DFT results

SevenNet-l3i5 (machine-learned potential) predicts that the (100) surface of NaZnAsO4 [I-4] (5.1 Å film) has a surface formation energy of 0.35 J m⁻². r²SCAN+D3(BJ) gives the (110) surface of MgYAuCu [F-43m] (4.7 Å film) a surface formation energy of 1.31 J m⁻².